Formula; Symmetry; Case; Method; Ionization energy [eV]
Mg2Si; Fm-3m; (111) surface; r²SCAN; 3.4